Simulation summary

According to PET-OMat-S+D3(BJ) (machine-learned potential), Li3SeH in Pm-3m (+0.5% biaxial strain in the (111) plane) has a V/N of 11.3 Å³/atom.

At the r²SCAN+D3(BJ) level, monoclinic Hf1 Mo1 S6 Sn1 in Cm shows a V/N of 21.1 Å³/atom.

According to PET-OMat-S (machine-learned potential), rhombohedral Hg1 In4 Sb4 Te1 in R3m has a V/N of 36.7 Å³/atom.

At the PBEsol level, tetragonal Co4 Ge1 In3 in P4/mmm (at 10 GPa) (remark: doubtful) shows a magnetic moment of 0.06 Bohr magnetons per atom.

At the r2SCAN level, tetragonal Al6 Mg1 Sc1 in P4/mmm (+1% biaxial strain in the (001) plane) (remark: doubtful: the k-mesh, or the interpolation on it, may be too coarse) shows a length of lattice vector c of 4.074 Å, a shortest Mg–neighbor distance in the first coordination shell of 2.897 Å and a distance from magnesium to the furthest atom in its first coordination sphere of 2.926 Å.

According to PET-MAD-S 1.6 (machine-learned potential), rhombohedral Ag1 F6 Na2 Tl1 in R3 (-3% biaxial strain in the (11-20) plane, other dimensions held) has a strain energy of 7.701 meV atom⁻¹ and a ⟨σ∥⟩ (tension positive) of -2.995 GPa.

According to r²SCAN+rVV10, tetragonal Fe3 Ru1 Ta4 in P4/mmm has a V/N of 14.7 Å³/atom.

At the HSE06 level, hexagonal Ni6 Sc1 Zn1 in P6̄m2 shows a magnetic moment of 0.31 Bohr magnetons per atom.